DFT results

With DFT-PBEsol, we obtain for Lu(Au) in tetra-auricupride (AuCu) (1 in 16) a DOS within ~0.4 eV of EF of 0.312 states/eV per atom.

With hybrid DFT (HSE06), we obtain for Si substituting for Sb in ZrPd2Sb [P63/mmc] (1 in 8) a DOS within ~0.4 eV of EF of 0.404 states/eV per atom.

Calculations on Pb(Nb) in MAX-phase Nb₂GaC (1 in 16) with r2SCAN+SOC yield a DOS within ~0.4 eV of EF of 0.416 states/eV per atom.

With DFT-PBEsol, we obtain for CaAg₅In [I4̄m2, #119] a DOS within ~0.4 eV of EF of 0.377 states/eV per atom.

Calculations on Ta(W)× (8-fold site) in TaW₂Mo₄ [I4mm, #107] (35-atom cell) with hybrid DFT (HSE06) yield a DOS within ~0.4 eV of EF of 0.328 states/eV per atom.

With hybrid DFT (HSE06), we obtain for Rh(Sc)× in Sc₃RhIn₃Sn₂ [P31m, #157] (27-atom cell) a DOS within ~0.4 eV of EF of 0.271 states/eV per atom.

With DFT-PBEsol, we obtain for Hᵢ× in Rh₃Bi₂S₂ [I2₁3, #199] (28-atom cell) a DOS within ~0.4 eV of EF of 0.476 states/eV per atom.

Calculations on ScCu₄Al [F4̄3m, #216] with optB88-vdW yield a DOS within ~0.4 eV of EF of 0.287 states/eV per atom.